{"compound": "Si3H8(ads) → SiH3SiH2SiH2(ads) + H(ads) on TiSi2(111) (C54 phase, Si termination, Cl precoverage 10.3 nm⁻²)", "system": "surface cell area 1.36 nm²", "method": "harmonic transition-state theory on rev-vdW-DF2", "remark": "this method missed its lab check on clean surfaces' barriers; the layer has a lower arrangement that the search missed; the surface itself rearranges; counts from the reactant's rearranged layer; the top may be too high, as its layer is in a higher form than the reactant's; may include a further rebuilding of the surface", "log₁₀ of the reaction probability per gas-surface collision at 300 °C, without blocking by the layer": -18.2}
{"compound": "monoclinic (P21/c) Hf0.5Zr0.5O2 with Al on 6.25% of the cation sites, compensating vacancies on 1.56% of the O sites and uncompensated vacancies on 3.12% of the O sites", "system": "stress-free, one quasi-random Hf15Zr15Al2O61 cell", "method": "PBEsol", "remark": "not checked against measurements", "one third of the trace of the static dielectric tensor at fixed strain": 19.5, "direction-averaged optical permittivity": 5.58, "minimum principal static dielectric constant (clamped, constant strain)": 16.2, "intermediate principal component of the static permittivity tensor (clamped)": 20.4, "maximum principal value of the clamped static dielectric tensor (constant strain)": 22.0}
{"compound": "bcc elemental iron", "space_group": "Im-3m, #229", "system": "substitutional Be", "method": "RPBE", "on-site magnetic moment of the solute [Bohr magnetons]": -0.1, "difference in total spin moment between the defective and perfect supercells, M(defect) − M(perfect) [Bohr magnetons]": -1.0}
{"compound": "SiHI3 adsorbed on Ni-terminated δ-Ni2Si(100) (axes b < a < c)", "method": "RPBE//rev-vdW-DF2", "remark": "the same calculation in rev-vdW-DF2 missed its lab check; some starts fell apart, so it may be short-lived", "surface binding energy of the adsorbate, Eb (negative if bound) [eV]": -1.10, "energy of formation from HI(g), SiH4(g) and H2(g) [eV]": -2.90}
{"compound": "reaction Rh(C2H4)2(acac)(g) + 9 O2(g) → Rh(s) + 9 CO2(g) + 11/2 H2(g) + 2 H2O(g)", "system": "acac: acetylacetonate", "method": "RPBE//rev-vdW-DF2", "remark": "this method missed its lab check, putting depositions too far uphill", "reaction energy from total electronic energies [eV]": -35.60, "free energy change of the reaction at 200 °C, 1 bar of each gas [eV]": -39.98, "free energy change of the reaction at 300 °C, 1 bar of each gas [eV]": -40.73, "free energy change of the reaction at 400 °C, 1 bar of each gas [eV]": -41.49}
{"compound": "diamond cubic elemental silicon", "system": "substitutional Re, lowest formation energy configuration for each q", "method": "HSE06", "CTL (0/-1) referenced to the valence band edge, cell volume changed hydrostatically by -1.5% [eV]": 0.450, "CTL (0/-1) referenced to the valence band edge, cell volume changed hydrostatically by +1.5% [eV]": 0.473, "ε(0/-1) − E_VBM at -2% (001) biaxial strain, lowest-energy orientation [eV]": 0.391, "ε(0/-1) − E_VBM at +2% (001) biaxial strain, lowest-energy orientation [eV]": 0.343, "CTL (0/-1) from the valence band edge at -1% strain, [110] uniaxial loading, most favourable orientation [eV]": 0.394, "CTL (0/-1) from the valence band edge at +1% strain, [110] uniaxial loading, most favourable orientation [eV]": 0.432}
{"compound": "Ni(C2H4)(CO)⁻(g) → Ni(CO)⁻(g) + C2H4(g)", "method": "ωB97M-V//ωB97X-D3(BJ)", "remark": "not checked against measurements; the double hybrid and the other functionals disagree", "dissociation energy (T = 0 K) [eV]": 1.56}
{"compound": "bare Ir(111) surface", "system": "O atom (bonded to C, and to Ir of the surface) of intact adsorbed CoCp(CO)2, surface coverage 0.98 nm⁻²", "method": "r²SCAN ΔSCF on r²SCAN+rVV10 geometries", "remark": "its lab check passed, but had no case like this; partly dissociated, with a bond stretched by over 18%; at best metastable, as a reacted form is lower", "O 1s BE (vs. EF, one-point calibration to experiment) [eV]": 530.40}
{"compound": "antipolar orthorhombic (Pbca) Hf0.5Zr0.5O2 with Dy on 6.25% of the cation sites and compensating vacancies on 1.56% of the O sites", "system": "stress-free, one quasi-random Hf15Zr15Dy2O63 cell", "method": "r²SCAN+rVV10", "mean net Bader charge of Dy [e]": 2.19, "mean net Bader charge of Hf [e]": 2.73, "mean net Bader charge of Zr [e]": 2.69, "mean net Bader charge of O [e]": -1.36}
{"compound": "Ce-doped polar orthorhombic HfO2 (Pca2₁) with Ce on 6.25% of cation sites", "system": "(111) film, -1% biaxial strain, Hf30Ce2O64 SQS cell, homogeneous polarization switching via the tetragonal phase", "method": "r2SCAN", "remark": "the same calculation in r2SCAN+rVV10 missed its lab check; real films switch at far lower fields", "theoretical intrinsic coercivity from the steepest slope of the polarization-reversal path, forward [MV/cm]": 15.0, "intrinsic coercive field from max. dE/dP along the path, backward switching [MV/cm]": 15.3}
{"compound": "5-layer stack of GaSe in AbbA BccB AbbA BccB AbbA stacking", "system": "bottom-up stacking notation, uppercase anions", "method": "optB86b-vdW", "remark": "not checked against measurements", "valence-band maximum (VBM) vs. vacuum above the slab [eV]": -5.333, "conduction band minimum relative to the top vacuum level [eV]": -4.297}
{"compound": "aqueous cleavage of the Si-O bond of SiF2-O in the ring SiF2O(SiH2O)3 (a cluster model of SiO2) by water", "system": "associative pathway in pure water, 3 extra explicit H2O", "method": "ωB97M-V/C-PCM//B3LYP-D4", "remark": "this method missed its lab check", "effective activation Gibbs energy at 25 °C (maximum rise above the lowest preceding minimum, reactants included) [kJ/mol]": 55.7, "base-10 logarithm of the per-bond Eyring rate (s⁻¹) in neat water at 25 °C": 3.0}